Simulation summary

According to G0W0+BSE, SrTe (10-10) in #194 (film 4.0 angstroms in thickness) has a binding energy of the first direct exciton of 1.120 eV and an energy of the lowest optically active exciton of 3.162 eV.

At the HSE06+BSE level, a (100)-oriented slab of Rb2AuCuTe2 (thickness ≈ 8 Å, indices referred to the ordered cell, K substituted for the outermost Rb) shows a binding energy of the first direct exciton of 0.980 eV and an energy of the lowest optically active exciton of 1.188 eV.